Calculations on a (0001)-oriented mitrofanovite Pt3Te4 surface (R-3m, no. 166) with RPBE yield a ΔE_O (RPBE) of 2.07 eV.